First-principles data

## D022 VNi$_{3}$, (100) facet, thickness t = 7.1 Å
PBE results
average nearest-neighbor distance: 2.421 angstrom
vertical distance between the film's topmost and bottommost nuclei: 5.279 angstrom
min. internuclear distance: 2.402 angstrom